{"formula": "film of C (0001) [P63/mmc] on CsGeI3 (11-20) [R3m]", "xc": "r²SCAN+rVV10 with HSE06 band edges", "remark": "this method failed a lab check: a barrier's change between two metals on one substrate", "electron injection barrier [eV]": 0.136, "hole injection barrier [eV]": 0.932}
{"formula": "Os on amorphous Al2O3", "xc": "r²SCAN", "remark": "a learned potential made the glass", "work function of the separated electrode [eV]": 4.92, "work of adhesion Wad for rigid separation [J m-2]": 1.65}
{"formula": "film of V3Sn (100) [Pm-3n] on NaH (100) [Fm-3m]", "xc": "r²SCAN+rVV10 with HSE06 band edges", "remark": "this method failed a lab check: a barrier's change between two metals on one substrate", "electron injection barrier [eV]": 1.94, "hole injection barrier [eV]": 2.96}
{"formula": "Cs2RbAgGe9", "sg": "#75", "xc": "r²SCAN", "cell volume per atom [Å³/atom]": 37}